| Crystal | Space group | Case | Method | Remark | Result |
|---|---|---|---|---|---|
| monoclinic ordered GaSe0.25S0.75 | C2/m, No. 12 | Pb dopant on a Ga site (Pb_Ga) (site 4 of 4), 1 in 24 | HISS | - | total spin magnetic moment of the cell 1 μB; largest on-site spin moment 0.141 μB |
| rhombohedral NaLa2TaO6 | R3, No. 146 | neutral vacant La site (Va_La) (site 1 of 2), 30-atom cell | B3PW91 | - | total spin magnetic moment of the cell 3 μB |
| triclinic VNb4O12 | P1, No. 1 | Mo dopant on a Nb site (Mo_Nb) (site 2 of 4), 1 in 8 | r2SCAN+D3(BJ)-ATM | - | total spin magnetic moment of the cell 3 μB; largest on-site spin moment 1.399 μB |
| tetragonal NaAgGa2S4 | I-4, No. 82 | neutral vacant Ga site (Va_Ga) (site 2 of 2), 32-atom cell | optPBE-vdW | - | total spin magnetic moment of the cell 3 μB; largest on-site spin moment 0.216 μB |
| rhombohedral BaSb2B2O7 | R32, No. 155 | Hf dopant on a Sb site (Hf_Sb), 1 in 8 | vdW-DF-cx | doubtful | total spin magnetic moment of the cell 0.051 μB; largest on-site spin moment 0.005 μB |
| triclinic CuZn3InS5 | P1, No. 1 | Si dopant on an In site (Si_In) (site 1 of 2), 1 in 4 | DFT-PBEsol | doubtful: the moment doesn't fit the electron count, so bands are partly filled on this k-mesh | total spin magnetic moment of the cell 0.750 μB; largest on-site spin moment 0.150 μB |
| CaAgSeCl | R-3m | Pb substituting for Ag, 1 in 8 | vdW-DF-cx | - | total spin magnetic moment of the cell 0.926 μB; largest on-site spin moment 0.165 μB |
| wurtzite GaN | - | Co dopant on a Ga site (Co_Ga), 1 in 18 | r2SCAN+rVV10 | - | total spin magnetic moment of the cell 4 μB; largest on-site spin moment 2.742 μB |
| rhombohedral La6IrO12 | R-3, No. 148 | neutral vacant O site (Va_O) (next to 1 Ir), 38-atom cell | vdW-DF-C09 | - | total spin magnetic moment of the cell 4 μB; largest on-site spin moment 1.146 μB |
| cubic CaLaAuSn | F-43m, No. 216 | Sb dopant on a Sn site (Sb_Sn), 1 in 8 | DFT-HSE06 | doubtful | total spin magnetic moment of the cell 1 μB |
| monoclinic Li4NbFe3O12 | P2, No. 3 | Mn dopant on a Fe site (Mn_Fe) (site 2 of 3), 1 in 6 | DFT-PBEsol | not the ground state | total spin magnetic moment of the cell 17 μB; largest on-site spin moment 2.141 μB |
| YCu3Se3 | R-3 | Mg substituting for Cu, 1 in 12 | DFT-r2SCAN | doubtful: the moment doesn't fit the electron count, so bands are partly filled on this k-mesh | total spin magnetic moment of the cell 0.594 μB; largest on-site spin moment 0.090 μB |
| Ba2CaCr2O6 | I4/mmm | neutral Ba vacancy, 44-atom cell | vdW-DF-cx | - | total spin magnetic moment of the cell 22 μB; largest on-site spin moment 2.619 μB |
| Zn2SiO4 phase II | - | Ni dopant on a Zn site (Ni_Zn), 1 in 8 | DFT-r2SCAN | - | total spin magnetic moment of the cell 2 μB; largest on-site spin moment 1.670 μB |
| SnSi6 | C2/m | neutral Sn vacancy, 42-atom cell | DFT-PBEsol | doubtful: the moment doesn't fit the electron count, so bands are partly filled on this k-mesh | total spin magnetic moment of the cell 0.667 μB; largest on-site spin moment 0.148 μB |
| HgO | P3221 | Ir substituting for Hg, 1 in 12 | DFT (LDA) | - | total spin magnetic moment of the cell 1.011 μB; largest on-site spin moment 0.664 μB |